| Formula | Symmetry | Method | Remark | Formation energy [eV atom⁻¹] | observed |
|---|---|---|---|---|---|
| Hf2ZrS4Se2 | Cm | DFT-LDA | - | -1.58 | - |
| HgCuSTe | R3m | r²SCAN | - | -0.11 | - |
| double perovskite Ba2ScNbO6 | Fm-3m | DFT-LDA | doubtful: it includes the strain energy of another functional's geometry | -3.51 | - |
| PNS | I212121 | GGA-PBEsol | - | -0.22 | - |
| VNi5 | P-62m | PET-OMat-S (machine-learned potential) | - | -0.14 | - |
| Ti4WCu3 | P4/mmm | PET-OMat-S (machine-learned potential) | - | -0.06 | - |
| Cu3Au-type VIr3 | - | r²SCAN | - | -0.53 | - |
| HfZrPdZn | P4mm | SCAN+rVV10 | doubtful: it includes the strain energy of another functional's geometry | -0.50 | - |
| Pb2Zn4S5Se | R3m | HSE | - | -0.70 | - |
| Mg5CdS2Se2Te2 | P1 | DFT-LDA | - | -1.07 | - |
| Na2Ga2S3Se | R3m | rVV10 | - | -0.32 | - |
| Cd3BeS2Se2 | R3m | r²SCAN | - | -0.79 | - |
| HfThCl8 | I-4m2 | r2SCAN+D3(BJ)+SOC | doubtful: it includes the strain energy of another functional's geometry | -2.29 | - |
| CdPb3S3Se | R3m | DFT-LDA | - | -0.57 | - |
| RuSi | Cmcm | r²SCAN | - | -0.10 | RuSi (phase not stated): formation enthalpy -84.5 kJ/mol (298 K) |
| MgScCu2 | P63/mmc | SG4 | - | -0.16 | - |